First-principles data

At the r2SCAN+rVV10 level, the tetragonal Ag2CdSe4Si (001) surface (I-42m, tetragonal) shows an E_surf of 0.36 J m⁻².